DFT-r2SCAN run on Cu₄LaP₃ (space group P4/nmm, no. 129), (1 0 2) slab finished: γ_surf = 0.84 J/m²
DFT-r2SCAN run on TiZr₃O (space group Pm-3m, no. 221), (3 1 0) slab finished: γ_surf = 1.88 J/m²